DFT results

* interstitial oxygen near the HfO$_2$/Si(001) heterointerface, 7.1 Å into the amorphous HfO2 from interface 2, the lower (001) face of Si against HfO2, bonded to 2 Hf + 1 O at charge 0, bonded to 3 Hf at charge -2: DFT (r2SCAN) (remark: one site in one model; shallow levels aren't counted; includes a wider rearrangement of the stack; its depth differs with its charge) q for all E$_F$ within the Si band gap -2 e
* interstitial O near the interface of SiO2 on Si(001) (model 3), 0.1 Å into the Si from interface 1, bonded to 2 Si at charge 0, bonded to 2 Si at charge -2: DFT (r2SCAN) (remark: one site in one model; shallow levels aren't counted) q for all E$_F$ within the Si band gap 0.00 e
* interstitial oxygen near the Si$_2$N$_2$O/Si(001) heterointerface, 8.2 Å into the Si from interface 1, bonded to 2 Si at charge 0: DFT (r2SCAN) (remark: one site in one model; shallow levels aren't counted) q for all E$_F$ within the Si band gap 0.00 e
* interstitial Si near the interface of Si4O5N2 on Si(001), 4.4 Å into the amorphous Si4O5N2 from interface 1, bonded to 1 N + 1 O at charge +2, bonded to 1 H + 1 N + 1 O + 1 Si at charge 0: DFT (r2SCAN) (remark: one site in one model; shallow levels aren't counted; the defect moves or rebonds away from this site) q for all E$_F$ within the Si band gap 0.00 e